{"compound": "Li3O4Sb", "space_group": "P2/c", "system": "Si-for-Sb substitution (Si_Sb)", "method": "r²SCAN with HSE06 band edges", "emission bandwidth at 300 K for electron capture by a center of charge 0 [eV]": 0.86}